Calculated properties

* AuCu2Sn3 in P-3m1, (10-10) surface, 10.9 Å film: DFT-HSE06 work function 4.41 eV
* Ba3LaTe4 in Cmmm, point defect K_Ba (site 1 of 2), 1 in 12: DFT-HSE06 density of states within about 0.4 eV of the Fermi level 0.265 states/eV per atom
* NaTePO5 in P-1: PBEsol+D3(BJ) (remark: doubtful) hole mass (harmonic mean over directions) 1.207 m_e
* Ag2GeHgS3Se in Cm: PET-OMat-S (machine-learned potential) (remark: without LO-TO splitting) top optical phonon 335 cm⁻¹
* ordered Sn0.25Si0.25Ge0.5 in Cm, point defect Sn_Si (q = 0) (site 2 of 4), 32-atom cell, from the pure elements: AM05 (remark: doubtful: it includes the strain energy of another functional's geometry) defect formation energy 0.10 eV
* Na2NiVF7 in Imma, neutral V vacancy, 44-atom cell: DFT-HSE06 (remark: not the ground state; doubtful: two programs disagree under PBEsol) net spin moment of the cell 11 μB
* AgH3NBr in P21/m, C substituting for N, 1 in 12: SCAN+rVV10 net spin moment of the cell 1 μB, largest spin moment on one atom 0.285 μB
* Co3Si (010) in Cmcm, 3.7 Å film: DFT (LDA) (remark: doubtful) net moment 0.95 μB per atom
* AlPd2Sr (100) in Pmmn, 8.6 Å film: DFT-PBEsol surface energy 1.15 J/m²
* In3MgPd4 in I4/mmm, point defect Va_Mg (q = 0), 32-atom cell, from the pure elements: DFT-HSE06 (remark: doubtful: it includes the strain energy of another functional's geometry) defect formation energy 2.35 eV
* TlCl2Br in Cm, sheet, 1 layer: DFT (LDA) calculated smallest direct gap 2.109 eV
* Ag5Au6Cu in Immm: DFT-r2SCAN volume 16.9 Å³ per atom